First-principles data

orthorhombic HgSe3Zn2 [Imm2, #44] / r2SCAN meta-GGA / formation energy -0.64 eV/atom
CaHf(BO3)2 [R-3] / PBE0 / formation energy -3.08 eV/atom
tetragonal Be8Cd7P32Sn16Zn [P-4, #81] / r2SCANh / formation energy -0.23 eV/atom
monoclinic AlCu3Ti [P21/m, #11] / r2SCAN meta-GGA / formation energy -0.18 eV/atom